[PBEsol+D3] trigonal AsSeCl (space group P3m1): lowest zone-center optical phonon frequency (negative if imaginary) = 123.5 cm-1
[GGA-PBEsol] orthorhombic Ga5AlN6 (gallium aluminum nitride) (space group Cmmm), -2% biaxial strain in the (001) plane: lowest zone-center optical phonon frequency (negative if imaginary) = 132.8 cm-1, average ε∞ = 7.410, n_avg (long-wavelength limit, mean over directions) = 2.722
[PET-OMat-S (machine-learned potential)] CoAuBi3 (space group P21/m), +2% biaxial strain in the (001) plane: lowest zone-center optical phonon frequency (negative if imaginary) = 25.27 cm-1
[r2SCAN meta-GGA] Si4C3Ge (space group Pmm2), at 12 GPa: lowest zone-center optical phonon frequency (negative if imaginary) = 149.5 cm-1
[PET-OMAD-S (machine-learned potential)] tetragonal HfTiZnIn intermetallic (space group P4mm), +1.2% biaxial strain in the (001) plane: lowest zone-center optical phonon frequency (negative if imaginary) = 96.94 cm-1
[GGA-PBEsol] tetragonal Ag2AlBS4 (space group I-4): lowest zone-center optical phonon frequency (negative if imaginary) = 35.22 cm-1, average ε∞ = 7.042, lattice thermal conductivity (κxx + κyy + κzz)/3 at 300 K = 1.404 W/(m·K), phonon thermal conductivity κph in the plane normal to c at 300 K = 1.460 W/(m·K), c-axis κ_lat at 300 K = 1.293 W/(m·K), lattice thermal conductivity (κxx + κyy + κzz)/3 at 300 K with one isotope per element = 1.419 W/(m·K)
[DFT-LDA] Ar (space group Pm-3n), at 3 GPa: lowest zone-center optical phonon frequency (negative if imaginary) = 46.05 cm-1
[rVV10] TiBr2 (space group R3m), on the lattice of TiCl2: lowest zone-center optical phonon frequency (negative if imaginary) = 138.3 cm-1
[HSE06 hybrid DFT] orthorhombic Cu6SnWSe4S4 (space group Imm2), +2.4% biaxial strain in the (010) plane: lowest zone-center optical phonon frequency (negative if imaginary) = 51.06 cm-1
[r2SCAN meta-GGA] InGa3AsSb3 (space group R3m): lowest zone-center optical phonon frequency (negative if imaginary) = 33.28 cm-1
[PET-OMat-S (machine-learned potential)] orthorhombic Ti2RuSi2 (titanium ruthenium silicide) (space group Immm), +1.6% biaxial strain in the (001) plane: lowest zone-center optical phonon frequency (negative if imaginary) = 133.0 cm-1
[r2SCAN meta-GGA] trigonal CaRh2O6 (calcium rhodium oxide) (space group P-31m) (remark: doubtful): lowest zone-center optical phonon frequency (negative if imaginary) = 94.05 cm-1
[HSE06 hybrid DFT] tetragonal CaCo2SiSb (space group I4mm): lowest zone-center optical phonon frequency (negative if imaginary) = 168.3 cm-1
[PET-OMat-S (machine-learned potential)] orthorhombic calcium peroxide (space group Cmcm): lowest zone-center optical phonon frequency (negative if imaginary) = 39.26 cm-1
[r2SCAN meta-GGA] tetragonal SrMgPt2Al intermetallic (space group I-4m2), on the lattice of CaMgPt2Al: lowest zone-center optical phonon frequency (negative if imaginary) = 100.9 cm-1
[HSEsol] tetragonal MgLaPd2Al intermetallic (space group I-4m2): lowest zone-center optical phonon frequency (negative if imaginary) = 86.76 cm-1
[HSE06 hybrid DFT] RhCuAg4 (space group Pmmm): lowest zone-center optical phonon frequency (negative if imaginary) = 47.20 cm-1
[SevenNet-0 (machine-learned potential)] A15 V3As: lowest zone-center optical phonon frequency (negative if imaginary) = 113.7 cm-1
[GGA-PBEsol] orthorhombic NbZr3CN3 (space group Pmm2): lowest zone-center optical phonon frequency (negative if imaginary) = 134.5 cm-1, λep = 0.852, mean free path le of conduction electrons at 300 K = 3.926 nm
[GGA-PBEsol] cubic Rb2LiYI6 (rubidium lithium yttrium iodide) (space group Fm-3m), on the lattice of Cs2LiYI6: lowest zone-center optical phonon frequency (negative if imaginary) = -26.96 cm-1
[HSE06 hybrid DFT] orthorhombic cobalt monoboride (space group Cmcm): lowest zone-center optical phonon frequency (negative if imaginary) = 161.2 cm-1
[GGA-PBEsol] hexagonal ScAg2Al3 intermetallic (space group P6/mmm), on the lattice of ScCu2Al3: lowest zone-center optical phonon frequency (negative if imaginary) = -97.55 cm-1
[r2SCAN meta-GGA] In2AsBi (space group I-42d): lowest zone-center optical phonon frequency (negative if imaginary) = 33.40 cm-1
[r2SCAN meta-GGA] trigonal In3GaP4 (indium gallium phosphide) (space group P3m1): lowest zone-center optical phonon frequency (negative if imaginary) = 47.17 cm-1
[r2SCAN meta-GGA] orthorhombic Sc3InAlN5 (scandium indium aluminum nitride) (space group Imm2): lowest zone-center optical phonon frequency (negative if imaginary) = -147.4 cm-1
[GGA-PBEsol] orthorhombic La2AlPb intermetallic (space group Amm2): lowest zone-center optical phonon frequency (negative if imaginary) = 73.35 cm-1
[r2SCAN meta-GGA] cubic Ni3PdCd8 intermetallic (space group Pm-3m), on the lattice of Ni3PdIn8: lowest zone-center optical phonon frequency (negative if imaginary) = 68.97 cm-1
[HSE06 hybrid DFT] trigonal LaScNi2Sn2 intermetallic (space group P-3m1), +1.5% shear strain between [11-20] and [0001]: lowest zone-center optical phonon frequency (negative if imaginary) = 89.67 cm-1
[DFT-LDA] cubic LaNiBi intermetallic (space group F-43m), +1.2% shear strain between [001] and [110]: lowest zone-center optical phonon frequency (negative if imaginary) = 119.0 cm-1
[rVV10] rhombohedral GeAs2Te4 (space group R-3m), -2.4% uniaxial strain along [1-100]: lowest zone-center optical phonon frequency (negative if imaginary) = -71.87 cm-1
[r2SCAN+D3(BJ)] triclinic Ga2Si4O11 (space group P-1): lowest zone-center optical phonon frequency (negative if imaginary) = -144.9 cm-1
[r2SCAN meta-GGA] orthorhombic Al4NAs3 (space group Amm2): lowest zone-center optical phonon frequency (negative if imaginary) = 59.76 cm-1